{"compound": "dehydrated a-SiO2 (strained, exposed Si sites, 1.4 free OH nm⁻²)", "system": "surface Si atom (bonded to 3 O, and to Co of the adsorbate; 1.1 Å below the adsorbate-free surface's top heavy atom) beside reacted CoCp(CO)2 (inserted into a surface Si-O bond), adsorbed at an areal density of 0.69/nm²", "method": "HSE06 ΔSCF on r²SCAN+rVV10 geometries", "remark": "its lab check passed, but had no case like this; one small patch, and a learned potential made the glass; the surface is metastable, as it has a lower form; other products may be lower", "Si 2p3/2 XPS binding energy referred to the vacuum level of the surface before adsorption and calibrated to a single measured peak [eV]": 107.97, "binding energy offset of the silicon 2p3/2 photoemission peak from the substrate's own peak [eV]": -0.88}
{"compound": "dimerized Si(100) (2×1) fully covered by OH/H pairs, one per dimer, with the OH groups in line along one side of the row", "system": "surface Si atom (bonded to O and Si, and to 2 O of the adsorbate; 0.4 Å below the adsorbate-free surface's top heavy atom) beside reacted RuO4 (split into O2Ru (on Si) and 2 × O (on Si)), adsorbed at an areal density of 0.85/nm²", "method": "r²SCAN ΔSCF on r²SCAN+rVV10 geometries", "remark": "its lab check passed, but had no case like this; other products may be lower", "Si 2p3/2 XPS binding energy referred to the vacuum level of the surface before adsorption and calibrated to a single measured peak [eV]": 105.77, "binding energy offset of the silicon 2p3/2 photoemission peak from the substrate's own peak [eV]": 2.20, "initial-state component of the Si 2p3/2 binding energy shift with respect to the substrate line [eV]": 1.02, "final-state contribution to the Si 2p3/2 core-level shift relative to the substrate peak [eV]": 1.18}